Simulation summary

Crystal  Space group  Case  Method  Remark  Vacuum work function [eV]  observed
ScCd3  -  (0001) film, about 7 Å thick, with Zn for the outermost Cd  DFT-PBEsol  -  3.92  -
(001) B20 RuGe surface  -  9.7 Å thick film  r2SCAN+rVV10  -  4.67  -
(11-20) VGe2Sb surface  R3m  5.5 Å thick film  DFT-PBEsol  -  4.27  -
(10-10) epsilon-TaN surface  P-62m  15.1 Å thick film  DFT (LDA)  -  4.26  TaN (phase not stated): work function 4.3 eV (film, approximate, gate metal)
TiNbN2  I41/amd  (001) surface, 8.6 Å film  DFT (LDA)  -  3.32  -
(11-20) HfTiCN surface  R3m  7.8 Å thick film  DFT-PBE  -  2.96  -
CoCu  R-3m  (11-20) surface, 7.4 Å film  DFT-PBE  -  3.84  -
ordered W0.5Mo0.5O3  Amm2  freestanding sheet, 1-layer  rVV10  doubtful  8.68  -
(11-20) NbSc surface  P-6m2  7.7 Å thick film  DFT-PBE  -  3.14  -
AgCoGaO3  Pmn21  (100) surface, 8.0 Å film  r2SCAN+rVV10  -  4.95  -
Th2Ag  -  (101) film, about 9 Å thick, with Zn for the outermost Ag  DFT-PBEsol  -  3.38  -
NbCrN  P4/nmm  (100) surface, 6.0 Å film  DFT (LDA)  -  4.21  -